DFT results

Ge₄Si₃C (Pm), substitutional Sb impurity at the Ge site (site 2 of 4), 25% Sb doping | GGA-PBE | DOS within ~0.4 eV of E_F: 0.239 states/eV per atom